Calculated properties

| Crystal | System | Method | Computed gap between filled and empty levels [eV] |
|---|---|---|---|
| normal spinel Zn2SnO4 | point defect V_Sn×, supercell of 28 atoms | DFT-PBE | 0.000 |